Calculated properties

zinc tin antimonide [I-42d, #122], +0.8% uniaxial strain along [110] by DFT-r2SCAN => lattice constant a 6.336 Å, lattice constant c 12.62 Å, density 5.605 g/cm³, mean distance to the nearest neighbour 2.693 Å, shortest distance from Zn to its first shell of neighbours 2.646 Å, longest distance from Zn to its first shell of neighbours 2.653 Å [expt.: unstrained ZnSnSb2 (chalcopyrite, I-42d): a = 6.28, c = 12.56 Å, density 5.752 g/cm³ (X-ray)]